Simulation summary

formula  space group  system  functional  remark  result
HfAuNi4  F-43m, cubic  -  PET-OMat-S (machine-learned potential)  -  formation energy -0.45 eV atom⁻¹
Ni3InSnS2  R-3m, rhombohedral  +1.5% biaxial strain in (0001), no Poisson relaxation  r2SCAN meta-GGA  -  average DOS within approximately ±0.2 eV of the Fermi level 0.462 states/eV per atom; elastic strain energy 4.066 meV per atom; average of the two in-plane principal stresses (tension taken as positive) 2.572 GPa
Na2SiMoN4  I-4  -  PET-OMat-S (machine-learned potential)  -  minimum optical phonon frequency ω_min at the Γ point (imaginary modes negative) 132.4 1/cm
TaMoS2Se2  -  atomically thin sheet, uniaxial strain ε_xx = +1%, x ∥ shortest lattice vector  BEEF-vdW  -  average DOS within approximately ±0.2 eV of the Fermi level 0.544 states/eV per atom; elastic strain energy 1.028 meV per atom; σ_2D (uniaxial, tensile positive) 1.014 N/m
W4GaGeC2  P-6m2, hexagonal  -  LAK  -  average DOS within approximately ±0.2 eV of the Fermi level 0.435 states/eV per atom
U2PdC2  I4/mmm, tetragonal  -  MGGAC  -  magnetic moment per atom 0.68 μB/atom
Cd5HgSTe5  Pmm2, orthorhombic  -  DFT (PBEsol)  -  formation energy -0.36 eV atom⁻¹
MgCd2Hg2Te5  I-4m2, tetragonal  +2% axial strain in the [001] direction  r2SCANh  -  calculated min. direct gap 1.024 eV
Ba2Zn7Tl  P-4m2, tetragonal  -  PET-OMat-S (machine-learned potential)  -  cell volume per atom 24.1 Å³/atom
Co3Pt  I4/mmm, tetragonal  -  optB86b-vdW  doubtful: it includes the strain energy of another functional's geometry  formation energy -0.04 eV atom⁻¹
In3Al3P5Sb  P3m1, trigonal  +3% (10-10) biaxial strain  HSE06 hybrid DFT  -  calculated band gap 0.00 eV
Y5Ga4  C2/m, monoclinic  -  r2SCAN meta-GGA  -  formation energy -0.69 eV atom⁻¹
SrMnSb  P4/nmm, tetragonal  P = 4.5 GPa  DFT-LDA  -  average DOS within approximately ±0.2 eV of the Fermi level 1.065 states/eV per atom; electron spin polarization in an energy window around E_F -55.62 %; maximum atom-resolved spin moment 3.166 Bohr magnetons
triclinic silver dimolybdate  -  +2% biaxial strain in (100), no Poisson relaxation  r2SCAN+rVV10  -  elastic strain energy 4.852 meV per atom; average of the two in-plane principal stresses (tension taken as positive) 2.827 GPa
MnFe2Pt2Pd5  P4mm, tetragonal  in the MnFe2Pt2Ni5 lattice  r2SCAN+rVV10  -  average DOS within approximately ±0.2 eV of the Fermi level 0.697 states/eV per atom; electron spin polarization in an energy window around E_F -25.84 %; maximum atom-resolved spin moment 3.697 Bohr magnetons
Pt5NiGe3  Amm2, orthorhombic  -  vdW-DF2  doubtful: it includes the strain energy of another functional's geometry  formation energy -0.07 eV atom⁻¹